added chlorine atom in amorphous Ru50Ta50, in one cell, at the most stable site, with nearby atoms Ru 2.37, Ru 2.48, Ta 2.48, Ru 2.51, Ta 2.62, Ta 2.70 Å away, without zero-point energy | r2SCAN (remark: not checked against measurements; a site's energy may be too low, if the glass itself settled; a learned potential made the glass) | dissolution energy per atom from gaseous Cl2 at the most stable site 0.65 eV
added fluorine atom in amorphous Ti42Si8N50, mean of the supercells, without zero-point correction | PBEsol on rescaled r²SCAN geometries (remark: not checked against measurements; a most stable site has a host atom moved to another place, and a lower one may have been missed; a learned potential made the glass) | dissolution energy per atom from gaseous F2 at the most stable site -4.37 eV
added fluorine atom in amorphous MoN, in one cell, at the most stable site, with nearby atoms Mo 2.14, Mo 2.16, N 2.53 Å away, without zero-point energy | r2SCAN (remark: not checked against measurements; a learned potential made the glass) | dissolution energy per atom from gaseous F2 at the most stable site -3.51 eV
added hydrogen atom in amorphous Ta36Si14N50, in one cell, at the most stable site, with nearby atoms Si 1.63, Ta 1.89, N 2.46 Å away, without zero-point energy | PBEsol on rescaled r²SCAN geometries (remark: not checked against measurements; a cell of the glass isn't fully settled; a learned potential made the glass) | dissolution energy per atom from gaseous H2 at the most stable site -0.29 eV
added hydrogen atom in amorphous Ti37Al27C36, mean of the supercells, without zero-point correction | RPBE on rescaled r²SCAN geometries (remark: not checked against measurements; a learned potential made the glass) | dissolution energy per atom from gaseous H2 at the most stable site -0.26 eV
an extra H atom in amorphous Ru50Ta50, in one cell, at the most stable site, with nearby atoms Ta 1.95, Ta 1.97, Ta 1.98, Ta 2.08 Å away, without zero-point energy | RPBE on rescaled r²SCAN geometries (remark: the same calculation in r2SCAN missed its lab check on diffusion barriers; a learned potential made the glass) | dissolution energy per atom from gaseous H2 at the most stable site -0.27 eV
added hydrogen atom in amorphous Ti42Si8N50, in one cell, at the most stable site, with nearby atoms Si 1.50, Ti 2.19, N 2.40 Å away, without zero-point energy | RPBE on rescaled r²SCAN geometries (remark: not checked against measurements; the glass itself settled at a site, which makes this unsure; a learned potential made the glass) | dissolution energy per atom from gaseous H2 at the most stable site -0.61 eV
added oxygen atom in amorphous Ir45Ta55, not ZPE-corrected, lowest-energy site of one cell, surrounding Ta atoms at 2.00, 2.04, 2.06 and 2.10 Å | RPBE on rescaled r²SCAN geometries (remark: not checked against measurements; a site's energy may be too low, if the glass itself settled; a learned potential made the glass) | solution energy E_sol at the lowest-energy site (per atom, referenced to triplet O2 gas) -3.02 eV
an extra F atom in amorphous Ti35Al15N50, in one cell, at the most stable site, with nearby atoms Al 1.81, Ti 2.05, N 2.52 Å away, without zero-point energy | PBEsol on rescaled r²SCAN geometries (remark: not checked against measurements; a most stable site has a host atom moved to another place, and a lower one may have been missed; a learned potential made the glass) | dissolution energy per atom from gaseous F2 at the most stable site -4.48 eV
added hydrogen atom in amorphous Ti60Ni40, not ZPE-corrected, lowest-energy site of one cell, surrounding Ti atoms at 1.88, 1.90, 1.92 and 1.93 Å | r2SCAN (remark: this method missed its lab check on diffusion barriers; a learned potential made the glass) | dissolution energy per atom from gaseous H2 at the most stable site -0.77 eV
an extra C atom in amorphous Ti42Si8N50, in one cell, at the most stable site, with nearby atoms Si 1.88, Ti 2.09, Ti 2.18, Ti 2.23, Ti 2.30, Ti 2.30 Å away, without zero-point energy | r2SCAN (remark: not checked against measurements; a learned potential made the glass) | solution energy at the most stable site (per atom, from diamond) -0.28 eV
an extra Cl atom in amorphous MoN, in one cell, at the most stable site, with nearby atoms Mo 2.54, Mo 2.58, Mo 2.58, N 2.91 Å away, without zero-point energy | RPBE on rescaled r²SCAN geometries (remark: not checked against measurements; a site's energy may be too low, if the glass itself settled; a most stable site has a host atom moved to another place, and a lower one may have been missed; a learned potential made the glass) | dissolution energy per atom from gaseous Cl2 at the most stable site -0.52 eV